Simulation summary

Hf2Au2Al [Cmmm] by r2SCAN -> Au–Al nearest-neighbor distance 2.61 Å, Hf–Au nearest-neighbor distance 2.90 Å
C11H11NOS2 [P-1] by r2SCAN+rVV10 -> H–N nearest-neighbor distance 1.03 Å, C–H nearest-neighbor distance 1.08 Å, C–N nearest-neighbor distance 1.34 Å, C–O nearest-neighbor distance 1.36 Å, smallest carbon–carbon separation d_min 1.37 Å, C–S nearest-neighbor distance 1.68 Å
Cs₅RbAu₆ [Immm] by r2SCAN -> Rb–Au nearest-neighbor distance 3.60 Å, Cs–Au nearest-neighbor distance 3.65 Å
LaScPd₂ [P4/mmm] by r2SCAN -> Sc–Pd nearest-neighbor distance 2.83 Å, La–Pd nearest-neighbor distance 3.21 Å
YAlSn [I4₁md] by r2SCAN -> Al–Sn nearest-neighbor distance 2.56 Å, Y–Sn nearest-neighbor distance 3.30 Å
Hf2Nb3Ru [P63/mmc] by r2SCAN -> Nb–Ru nearest-neighbor distance 2.68 Å, Hf–Nb nearest-neighbor distance 3.09 Å
HfTi₂Co₄As₄ [Pm] by r2SCAN -> Co–As nearest-neighbor distance 2.30 Å, Ti–As nearest-neighbor distance 2.54 Å, Ti–Co nearest-neighbor distance 2.65 Å, Hf–Co nearest-neighbor distance 2.70 Å
BeAsH [Pmc21] by r2SCAN -> Be–H nearest-neighbor distance 1.43 Å, Be–As nearest-neighbor distance 2.25 Å
RbBe₂ScCl₈ [R3̄] by r2SCAN+rVV10 -> Be–Cl nearest-neighbor distance 1.93 Å, Sc–Cl nearest-neighbor distance 2.49 Å, Rb–Cl nearest-neighbor distance 3.49 Å
NiCu₁₂Zn₃ [P4/mmm] by r2SCAN -> smallest copper–copper separation d_min 2.50 Å, Ni–Cu nearest-neighbor distance 2.50 Å, Cu–Zn nearest-neighbor distance 2.55 Å
KH₂At [P2₁/m] by r2SCAN+rVV10 -> smallest hydrogen–hydrogen separation d_min 0.75 Å, K–H nearest-neighbor distance 2.98 Å, H–At nearest-neighbor distance 3.50 Å
Sc₈AsP₃Te₃ [R3̄m] by r2SCAN -> Sc–P nearest-neighbor distance 2.60 Å, Sc–As nearest-neighbor distance 2.69 Å, Sc–Te nearest-neighbor distance 2.95 Å